Simulation summary

Sc2Nb2Fe2SiGe3 (Cm) (-1.5% biaxial strain in the (100) plane) was studied in r²SCAN, where its mean atomic volume equals 15.5 Å³ per atom.
Within HSEsol, Au4CuIn4 (I-42m) is found to have a mean atomic volume of 19.8 Å³ per atom.